r²SCAN+rVV10 run on PoI₂Br₆ in C2/c finished: mean Bader charge (Po) = 1.62 e, mean Bader charge (I) = 0.24 e, mean Bader charge (Br) = -0.35 e
r2SCAN meta-GGA run on CuGe₁₂Si₁₆P₃ in P1 finished: mean Bader charge (Cu) = 0.04 e, mean Bader charge (Ge) = -0.14 e, mean Bader charge (Si) = 0.26 e, mean Bader charge (P) = -0.83 e